Calculated properties

When zinc aluminate spinel is calculated with r2SCAN, without spin-orbit coupling, over all directions, the electron band mass is 0.38 m0. When the (110) surface of spinel zinc gallate is calculated with DFT (r2SCAN), the surface formation energy is 1.74 J m-2. We ran DFT (r2SCAN) on TlAlSe₂ (thallium aluminum selenide) (No. 140) and found that its mean atomic volume is 26.6 A^3/atom. We ran r2SCAN+rVV10 on OsMo₇Se₁₆ (osmium molybdenum selenide) (No. 1) and found that its mean atomic volume is 20.7 A^3/atom. When intermetallic Nb₂PdBe₃ (No. 194) is calculated with DFT (r2SCAN), the bulk modulus is 173 GPa. When Pr2NiIr3 (R-3m) is calculated with DFT (r2SCAN), the mean atomic volume is 18.2 A^3/atom. When CuCrHfSe₄ (copper chromium hafnium selenide) (No. 74) is calculated with DFT (r2SCAN), the net magnetization is 0.00 μB per atom. We ran DFT (r2SCAN) on the (111) surface of Tl4Nb4O13 (F-43m) and found that its surface formation energy is 0.67 J m-2. When Sr₂Ru₃O₁₀ (strontium ruthenium oxide) (No. 2) is calculated with DFT (r2SCAN), the ρ_calc is 5.33 g cm⁻³, the energy relative to competing phases is 80 meV atom⁻¹ and the energy of cohesion is 5.04 eV/atom. When the (112) surface of ScZr2Sb (P42/mmc) is calculated with DFT-PBEsol, the surface formation energy is 1.32 J m-2. When Mg3MoO6 (R3) is calculated with hybrid DFT (HSE06), the HSE06 conduction-band complexity factor is 3.1, the effective mass m* of electrons along the axis of smallest mass from the HSE06 hybrid functional is 2.22 m0, the maximum eigenvalue of the electron effective mass tensor at the HSE06 level is 7.73 m0, the smallest HSE06-calculated vertical energy difference between the electron band and the next band near the CB edge is 0.19 eV, the assured Fermi surface complexity factor for electrons from HSE06 is 3.1 and the assured DOS mass m_d* for electrons from HSE06 is 6.22 m0. We ran DFT (r2SCAN) on a dilute solid solution of tantalum in intermetallic Fe₃Co₇ (No. 12) and found that its tantalum heat of solution is 0.38 eV, its dissolution energy of tantalum at saturation is 0.79 eV and its misfit volume of Ta is 6.4 Å3. We ran hybrid DFT (HSE06) on In1 Mn4 O24 Sb4 Sr7 (No. 1) and found that its theoretical energy gap is 0.95 eV. We ran DFT (r2SCAN) on intermetallic La₂Pt₆Al (No. 164) and found that its mean atomic volume is 19.0 A^3/atom. We ran DFT (r2SCAN) on titanium niobium oxide (No. 1) and found that its E_f is -3.02 eV/atom. When BeZnGe2As4 (I-42m) is calculated with QSGW with the vertex, the vertex-corrected QSGW band gap is 0.72 eV and the minimum vertical gap E_g,dir at the vertex-corrected QSGW level is 0.95 eV. We ran DFT (r2SCAN) on the (10-12) surface of V2CAs (P63/mmc) and found that its surface formation energy is 1.81 J m-2. When ordered ZnSiAs₀.₅P₁.₅ (No. 5) is calculated with hybrid DFT (HSE06), the theoretical energy gap is 1.88 eV. We ran r2SCAN, against HSE06's band edges on a sodium interstitial in ordered Ge₀.₇₅Si₀.₂₅O₂ (No. 154) and found that its position of the defect's donor level below E_CBM is 0.81 eV and its deepest defect transition level, from the nearer of the VBM and CBM is 0.81 eV. We ran r2SCAN+rVV10 on ZnBeTe₂ (zinc beryllium telluride) (No. 115) and found that its degree of elongation of the equilibrium particle shape is 1, its flatness of the Wulff polyhedron is 1.01, its relative area of the most exposed facet family in the Wulff construction is 69 %, its mean surface energy of the equilibrium morphology is 0.49 J m-2, its energy of formation for a particle 5 nanometres in size is -0.377 eV/atom and its sphericity (Wulff construction) is 0.905. We ran DFT (r2SCAN) on the (010) surface of intermetallic Y₆MgFe₂ (No. 71) and found that its surface formation energy is 1.15 J m-2. When ZrTaN3 (Ibca) is calculated with DFT (r2SCAN), the elastic shear modulus is 119 GPa and the elastic modulus is 309 GPa. When the (111) surface of intermetallic CaYIr₄ (No. 216) is calculated with DFT (r2SCAN), the surface formation energy is 1.91 J m-2. We ran an estimate of Ce³⁺'s light (r2SCAN+U ΔSCF and a learned potential's force constants, scaled to measurement) on KNa₂GdBr₆ (potassium sodium gadolinium bromide) (No. 146) and found that its est. Ce(III) 5d-to-4f transition energy in emission is 3.41 eV. We ran hybrid DFT (HSE06) on As2 Ba1 Ga2 O7 (No. 155) and found that its decomposition energy per O₂ released is 4.50 eV per molecule and its weight fraction released as O₂ in the first step is 6.4 %. When a neutral sulfur monovacancy in ZnSc₂S₄ (zinc scandium sulfide) (No. 227) (S-rich conditions) is calculated with DFT (r2SCAN), the formation enthalpy is 2.96 eV. We ran DFT (r2SCAN) on the (100) surface of B2 N4 Nd3 (No. 71) and found that its work function φ is 3.36 eV. We ran DFT (r2SCAN) on intermetallic Er₆MnBi₂ (No. 189) and found that its ρ_calc is 9.82 g cm⁻³ and its total DOS at the Fermi energy is 0.38 per eV per atom. When Ca₂NiGe₂ (calcium nickel germanide) (No. 12) is calculated with r2SCAN+rVV10, the degree of elongation of the equilibrium particle shape is 1.22, the flatness of the Wulff polyhedron is 1.18, the relative area of the most exposed facet family in the Wulff construction is 30 %, the mean surface energy of the equilibrium morphology is 0.978 J m-2, the energy of formation for a particle 5 nanometres in size is -0.483 eV/atom and the sphericity (Wulff construction) is 0.91. We ran DFT (r2SCAN) on Hf3Ni4As4 (Pm) and found that its ρ_calc is 10.23 g cm⁻³, its energy relative to competing phases is 6 meV atom⁻¹, its energy of cohesion is 5.26 eV/atom and its total DOS at the Fermi energy is 0.14 per eV per atom. We ran DFT (r2SCAN) on intermetallic FePd₇ (No. 225) (elements: metals) and found that its formation energy of the most stable exchange antisite pair is -0.56 eV. When Ba₃Ga₂O₆ (barium gallium oxide) (No. 139) is calculated with hybrid DFT (HSE06), the net magnetization is 0.00 μB per atom.